Computed values

Q: What does r2SCAN give for CaZrTeO6 in P312?
A: The formation energy is -2.51 eV/atom.